gas-phase reaction Sc(OAc)3 → Sc(OAc)2 + OAc | PBE0-D3(BJ) | Sc-O distance to the leaving ligand in the reactant: 2.123 Å | total Wiberg-Mayer bond order to the leaving ligand: 0.79 | Bader charge on the leaving ligand in the reactant: -0.73 e | electronic dissociation energy to unrelaxed fragments: 592 kJ/mol